Simulation summary

According to r²SCAN, the strontium magnesium oxide SrMg$_4$O$_5$ in P2$_1$/m, No. 11 has a density of 3.91 g/cm³, a decomposition energy (negative if stable) of 79 meV/atom and a cohesive energy per atom of 5.18 eV atom⁻¹.